Simulation summary

[DFT-r2SCAN] HfVP (Pnma), (001) face, top layer Hf, then P: workfunction = 4.04 eV
[r2SCAN with HSE06 band edges] Sr2GaSbO6 (I4/m), Li on Sr's site (remark: further charges may be stable): emission linewidth at room temperature for electron capture by the 0 charge state = 0.62 eV
[r2SCAN+U] Zn2Fe(PO4)2·4H2O (P21/c), (10-1) surface, ending in H over half a plane of H and H: surface energy γ = 0.38 J m⁻²
[r2SCAN with HSE06 band edges] bridgmanite (MgSiO3), F_O, 4c site at fractional coordinates (0.47, 0.25, 0.6), growth optimized for forming this defect (remark: further charges may be stable): E_form (EF at midgap) = 0.91 eV
[DFT-r2SCAN] Sc7P3 (P6_3mc), (0001) face, top layer half a layer of Sc, then Sc and, on the other side, top layer half a layer of Sc, then 3 P: average surface energy = 1.41 J m⁻², azimuthally averaged mean surface stress (tensile > 0) = 0.4 N/m
[r2SCAN+U] farringtonite-type Co3(PO4)2, (011) face, top layer O (out of PO), then Co, O, P (out of PO) and O: energy of occupied surface states above the valence band maximum = 0.23 eV, offset of the empty surface band minimum below the bulk CBM = 0.13 eV, mean in-plane tensile surface stress = 0.9 N/m
[r2SCAN+rVV10 with HSE06 band edges] Tl3Cu3Ta2S8 (C2), Cu_Ta: number of unpaired electrons per defect of charge +2 = 0.00, number of unpaired electrons per defect of charge 0 = 2, number of unpaired electrons per defect of charge -1 = 3, number of unpaired electrons per defect of charge -2 = 2, number of unpaired electrons per defect of charge -3 = 1, number of unpaired electrons per defect of charge -4 = 0.00
[DFT-HSE06] hexagonal La2O3 (P-3m1), Ge_La–Hf_La (remark: the host may rearrange around Ge_La–Hf_La(-2)): magnetic moment (q = -2) = 0 μB
[DFT-r2SCAN] RbReO4 (I4_1/a), neutral V_Re, rhenium chemical potential at its upper limit: energy of formation = 10.13 eV
[r2SCAN with HSE06 band edges] wolframite-type MgMoO4, Co_Mg (remark: further charges may be stable): ε(3+/2+) − Ev = 0.67 eV, Ec − ε(3+/2+) = 3.27 eV, ε(2+/+) − Ev = 0.98 eV, Ec − ε(2+/+) = 2.97 eV, ε(+/0) − Ev = 1.88 eV, Ec − ε(+/0) = 2.07 eV
[r2SCAN+rVV10 with HSE06 band edges] CdSc2Se4 (Fd-3m), V_Sc (remark: further charges may be stable): number of unpaired electrons per defect of charge +2 = 1, number of unpaired electrons per defect of charge +1 = 0.00, number of unpaired electrons per defect of charge -2 = 1, number of unpaired electrons per defect of charge -3 = 0.00
[r2SCAN with HSE06 band edges] hexagonal Ga2S3, O_S, Wyck. 6a, frac. coords. 0.01 0.67 0.71: ZPL (e⁻ capture at q = +1) = 2.74 eV, lattice relaxation energy for electron capture by the +1 charge state = 0.49 eV, avg. phonon energy (e⁻ capture at q = +1) = 33 meV, lower bound on the Huang–Rhys factor S for electron capture in charge state +1 = 14.9, classical NMP barrier (e⁻ capture, initial charge state +1) = 2.60 eV, peak photon energy emitted if electron capture by the +1 charge state is radiative = 2.25 eV
[DFT-r2SCAN] In2Ti2O7 (C2/m), (010) face, top layer In, then 2 O, from the bulk band edges: EA = 3.52 eV
[DFT-r2SCAN] Ca3MgIn (Cmcm), (010) surface, ending in 2 Ca over MgIn: mean in-plane tensile surface stress = 0.3 N/m
[r2SCAN with HSE06 band edges] GaAlO3 (R32), Cr_Ga, growth conditions giving the lowest defect formation energy (remark: further charges may be stable): E_form at the VBM (q = +2) = -2.88 eV, E_form at the VBM (q = +1) = -1.88 eV, E_form at the VBM (q = 0) = -0.03 eV, E_form at the VBM (q = -1) = 5.96 eV
[DFT-HSE06] In2Si1.8Ge0.2O7 (C2/m), random alloy: theoretical band gap = 4.62 eV
[r2SCAN+rVV10 with HSE06 band edges] ordered Mg0.5Cd0.5Te (P3m1), Li_Cd (remark: further charges may be stable): ZPL (e⁻ capture at q = 0) = 1.99 eV, lattice relaxation energy for electron capture by the 0 charge state = 0.37 eV, avg. phonon energy (e⁻ capture at q = 0) = 25 meV, lower bound on the Huang–Rhys factor S for electron capture in charge state 0 = 14.7, classical NMP barrier (e⁻ capture, initial charge state 0) = 1.76 eV, peak photon energy emitted if electron capture by the 0 charge state is radiative = 1.62 eV
[r2SCAN with HSE06 band edges] La2O2Te (I4/mmm), V_O, growth conditions giving the lowest defect formation energy (remark: further charges may be stable): E_form at the VBM (q = +2) = -2.62 eV, E_form at the VBM (q = +1) = -1.69 eV, E_form at the VBM (q = 0) = 0.37 eV
[DFT-HSE06] cubic Y2O3, Si_Y–V_Y (remark: Si_Y–v_Y(+2) can rearrange into a lower defect; the host may rearrange around Si_Y–v_Y(+2); a lower state of Si_Y–v_Y(+2) may be missing; the host may rearrange around v_Y(+1)): Eb (positive = bound) for Si_Y⁺ + V_Y⁺ -> (Si_Y-V_Y)²⁺ = 1.23 eV
[DFT-HSE06] CaFe2O4-type SrY2O4, V_O, on the 4c site with fractional coordinates (0.49, 0.25, 0.28) (remark: further charges may be stable): emission FWHM at room temperature for hole capture in charge state +1 = 0.60 eV
[DFT-r2SCAN] EuGe2 (Cmmm), (110) face, top layer half a layer of Eu, then Ge: mean in-plane tensile surface stress = 0.2 N/m
[r2SCAN+rVV10] SbSiSe3 (R-3), neutral V_Sb, antimony chemical potential at its upper limit: defect formation energy (no ionic relaxation) = 1.83 eV
[RPA+ on HSE06's orbitals] zinc-blende BAs, interstitial P (P_i) diffusion, q = +1 (remark: this method missed its lab check): activation energy for 3D migration = 1.21 eV
[DFT-HSE06] AgCuAl2Te4 (I-4), F_Te: ε(+/-) − Ev = 1.25 eV, Ec − ε(+/-) = 0.87 eV, ε(-/2-) − Ev = 1.99 eV, Ec − ε(-/2-) = 0.13 eV